Computed values

a free-standing (001) film of 6 cation layers cut from anatase (I41/amd) TiO2 (2×2 cell, with 3 × (O replaced by 2 F) on each face per 57 Å² cell) was studied in one-shot HSE06 on r2SCAN+rVV10 orbitals and geometries (remark: not checked against measurements; these methods wrongly put other TiO2 phases below rutile), where its energy relative to the bulk rutile (P42/mnm) phase and free HF and H2O at 0 K equals -216.7 meV per cation and its energy of the crystal that it was cut from relative to the bulk rutile (P42/mnm) phase equals -90.5 meV per cation.